Task: estimate the r2SCAN result for Ca4 F2 O3 (space group C2/m, No. 12).
Answer: Ca rms displacement from equilibrium along a, ⟨u_a²⟩^(1/2), at 298 K 0.080 Å, rms displacement of Ca along the b axis at 298 K 0.074 Å, √⟨u_c²⟩ of Ca at 298 K 0.076 Å, O rms displacement from equilibrium along a, ⟨u_a²⟩^(1/2), at 298 K 0.081 Å, rms displacement of O along the b axis at 298 K 0.077 Å and √⟨u_c²⟩ of O at 298 K 0.082 Å

Q: What does r2SCAN give for Ca1 Co1 O1 S1 (space group P6₃mc, No. 186) (at T = 600 K)?
A: The median mean free path (MFP) of heat-conducting phonons is 11 nm, the thermal-conductivity-weighted median phonon group velocity is 2.9 km s⁻¹ and the median phonon scattering time for heat-carrying modes is 3.6 ps.

Q: What does r²SCAN+rVV10 and PBEsol+U give for Mn2 Se8 Zr3 (space group C2/m, No. 12)?
A: The static εr is 36.2.

Task: estimate the HSE06 + spin-orbit coupling result for C1 Ga1 Sc3 (space group Pm3̄m, No. 221).
Answer: thermoelectric power of the undoped crystal at 300 K with density-of-states scattering 24 uV/K, thermoelectric power of the undoped crystal at 600 K with density-of-states scattering 25 uV/K and thermoelectric power of the undoped crystal at 900 K with density-of-states scattering 17 uV/K

Task: estimate the r2SCAN result for polar lithium osmate.
Answer: mean force-constant self-term for Li 62 N/m, mean force-constant self-term for Os 563 N/m and mean force-constant self-term for O 229 N/m

Task: estimate the r2SCAN result for magnesium metasilicate (space group Pbcn, No. 60) (at T = 600 K).
Answer: lattice thermal conductivity along the a axis within a single 100 nm grain 2.1 W/m-K, intragranular κ_lat along the b axis (grain size 100 nm) 2.1 W/m-K and phonon thermal conductivity in the c direction inside one 100 nm grain 4.7 W/m-K

Q: What does r2SCAN give for SrAuO2 (space group Pmma) (remark: has imaginary modes; without LO-TO splitting)?
A: The highest Γ-point phonon frequency is 571 cm-1.

Q: What does r2SCAN give for Ba3NbF10 (space group Cmcm) (at 300 K)?
A: The lattice thermal conductivity along the a axis is 1.2 W/m-K, the κ_lat (b axis) is 1.1 W/m-K and the phonon thermal conductivity parallel to c is 1.7 W/m-K.